Simulation summary

r2SCAN+SOC predicts that the point defect Li_Au in monoclinic La6AuGa in C2/m (substituted fraction x = 1/4) has a ΔE_sub of 1.58 eV.
PBEsol gives Hf substituting for La in La2Ir2Cu in C2/m (1 in 12) (remark: doubtful: it relaxed to a cell whose proportions differ from the given one's by over 8%) a ΔE_sub of 0.32 eV.
PBEsol gives the point defect Bi_Se in tetragonal GeSe2 in I-42d (substituted fraction x = 1/32) a ΔE_sub of 1.08 eV.
HSE06 predicts that N substituting for C (next to 2 Ta and 4 Ti) in Ti2TaNbC4 in Pmmm (1 in 16) has a ΔE_sub of -1.34 eV.